DFT results

We ran SG4 on Al2Nb5TiC4 (space group P-3m1) and found that its electronic DOS in a window of about ±0.4 eV centered on the Fermi energy is 0.293 states/eV per atom.
We ran r2SCAN+rVV10 on Al9Ni2Sr (space group P6/mmm) and found that its electronic DOS in a window of about ±0.4 eV centered on the Fermi energy is 0.325 states/eV per atom.
We ran DFT-LDA on Ni7Co4Fe (space group P-1) (remark: doubtful: it includes the strain energy of another functional's geometry) and found that its formation enthalpy is 0.02 eV per atom.
When neutral Zn on the Ag site (Zn_Ag) in Zn2AgBa (space group R-3m) (supercell of 32 atoms) is calculated with HSE, the electronic DOS in a window of about ±0.4 eV centered on the Fermi energy is 0.543 states/eV per atom.
We ran HSE on a film, in (101) orientation, of Al3Nb5 (approx. thickness 11 Å, Hf instead of the outermost Nb) and found that its theoretical bandgap is 0.00 eV.
We ran optB88-vdW on Mo substituting for Nb (site 4 of 4) in Ta2Nb4C3 (space group Cm) (1 in 12) and found that its electronic DOS in a window of about ±0.4 eV centered on the Fermi energy is 0.434 states/eV per atom.
When the ordered Ba0.75Sr0.25 (100) surface (space group C2/m) (12.2 Å slab) is calculated with vdW-DF (remark: doubtful: it includes the strain energy of another functional's geometry), the surface energy per unit area is 0.49 J/m2.
We ran HSE on the ZnCu2La3 (110) surface (space group P4/mmm) (5.1 Å slab) and found that its workfunction is 2.62 eV.
When the IrTi3O (110) surface (space group Cmcm) (5.7 Å slab) is calculated with HSE12s, the electronic DOS in a window of about ±0.4 eV centered on the Fermi energy is 0.449 states/eV per atom.
We ran GGA-PBEsol on HfZrC (space group P3m1) and found that its elastic Debye temperature θ_D is 332.9 K.
When Ni on the Pt site (Ni_Pt) (10-fold site) in Pt2MoSi3 (space group Pmc21) (1 of 8 replaced) is calculated with HSE, the electronic DOS in a window of about ±0.4 eV centered on the Fermi energy is 0.166 states/eV per atom.
When Cu5PtPd (space group Cm) is calculated with MACE-MPA-0 (machine-learned potential), the atomic volume is 13.3 Å3/atom.